Calculations on a neutral B interstitial (Bᵢ) in BaRh₆Ge₄ (P6̄m2) (33-atom cell, from the pure elements) with DFT (LDA) (remark: doubtful: it includes the strain energy of another functional's geometry) yield a formation enthalpy of 0.4 eV.
With hybrid DFT (HSE06), we obtain for the VPd₂Cu(110) surface (P4/mmm) (7.7 Å film) a calculated energy band gap of 0.0 eV.
With DFT (LDA), we obtain for the ordered InP₀.₆As₀.₄(112̄0) surface (R3̄m) (5.8 Å film) a D(E) averaged from about 0.2 eV below to about 0.2 eV above E_F of 0.497 states/eV per atom.
With hybrid DFT (HSE06), we obtain for the Mg₂HgZnS₄(100) surface (I4̄2m) (5.7 Å film) an EA of 3.5 eV.
With HISS, we obtain for the Nb₃B₂(101) surface (P4/mbm) (7.2 Å film) a workfunction of 3.7 eV. Measurements on Nb3B2 (P4/mbm) find a work function of 3.37 eV (298 K).
Calculations on a neutral Au-site vacancy (V(Au)) (next to 4 Al and 8 Pd) in Pd₄Au₃Al (I4/mmm) (32-atom cell) with DFT (r2SCAN) yield a mean outward relaxation of the nearest neighbours around the defect of -0.102 Å and a largest atomic shift in the host crystal of 0.168 Å.
With SOGGA, we obtain for Zr substituting for Ti in Ti2Co3Ni (R-3m) (1 in 8) a D(E) averaged from about 0.4 eV below to about 0.4 eV above E_F of 1.381 states/eV per atom, a DOS spin polarization near E_F of -24.38 %, a net μ_spin per cell of 8.184 μB and a max. atomic spin moment m_s of 0.923 μB.
With DFT (PBEsol), we obtain for NaCu₄S₄ (P3̄m1) a cell volume per atom of 16 Å³/atom.
With DFT (r2SCAN), we obtain for W substituting for Sc in ScPtGa (P-62m) (11.1% W) an a-axis length of 7.181 Å, a lattice parameter c of 3.438 Å, an average distance from the dopant site to its 11 nearest neighbors of 2.843 Å and a change in cell volume per atom of -1.244 %.
Calculations on the (001) surface of MgAgBi (P4/nmm) (6.9 Å film) with hybrid DFT (HSE06) (remark: doubtful: it includes the strain energy of another functional's geometry) yield an E_surf of 0.3 J m⁻².
Calculations on the LaYGa₂(110) surface (P4/mmm) (15.3 Å film) with DFT (PBEsol) yield a D(E) averaged from about 0.2 eV below to about 0.2 eV above E_F of 0.571 states/eV per atom.
Calculations on the Ag₅Al₂(101̄1) surface (R3̄m) (10.0 Å film) with DFT (r2SCAN) (remark: doubtful: the cells may differ in a second way, such as a distortion that only some of them made, so their differences needn't come from the stated change) yield a workfunction of 4.2 eV.
Calculations on the Ga₃B₂P₃Sb₂(112̄0) surface (R3m) (5.6 Å film) with hybrid DFT (HSE06) yield an EA of 4.5 eV.
With hybrid DFT (HSE06), we obtain for the LaAgZn₂(001) surface (Pnma) (5.1 Å film) a workfunction of 2.9 eV.
With MACE-MPA-0 (machine-learned potential), we obtain for neutral antisite Y on the Sb sublattice (Y(Sb)) in K₂YSbTe₄ (P2/m) (32-atom cell, from the pure elements) a formation enthalpy of -3.6 eV.
With DFT (PBEsol), we obtain for HfNiGe (Pnma) a cell volume per atom of 15 Å³/atom.
With SCAN, we obtain for Ca₆CuPdGa₆Sn₄ (P6̄2m) (remark: doubtful: it includes the strain energy of another functional's geometry) a formation energy per atom of -0.6 eV/atom.
With DFT (PBEsol), we obtain for Ta₅W₃ (P4/mmm) a formation energy per atom of -0.1 eV/atom.
Calculations on Ti₂TaNbRu₂Al₁₀ (I4/mmm) with DFT (PBEsol) yield a cell volume per atom of 15 Å³/atom.
Calculations on Cd-site Hg (Hg(Cd)) in cadmoselite (cadmium selenide) (1 in 18) with PET-OMat-S (machine-learned potential) yield an energy of substitution of 0.9 eV.
Calculations on La4BiSb2Te (P-1) with PET-OMat-S (machine-learned potential) yield a cell volume per atom of 35 Å³/atom.
Calculations on Pb2CdSeTe2 (C2/m) with AM05 yield a calculated E_gap (HOMO-LUMO) of 0.162 eV.
With DFT (PBEsol), we obtain for Zn substituting for Al (site 1 of 4) in NiCu3Al2 (P3m1) (8.33% Zn) (remark: doubtful: the cells may be in different spin or electronic states, so their differences needn't come from the stated change) a D(E) averaged from about 0.4 eV below to about 0.4 eV above E_F of 0.519 states/eV per atom and a net μ_spin per cell of 0.502 μB.
With DFT (PBEsol), we obtain for the Co₂NiAl(100) surface (I4̄m2) (7.3 Å film) an average nearest-neighbour interatomic distance of 2.390 Å, a height difference between the highest and lowest nuclei in the film of 5.519 Å and a minimum nearest-neighbour distance of 2.359 Å.